Calculated properties

GGA-PBEsol gives K4Ca4AsP3 (I4mm) a calculated band gap of 1.63 eV.
HSE06 predicts that NaCd2InS4 (I-42m) has a calculated band gap of 2.52 eV.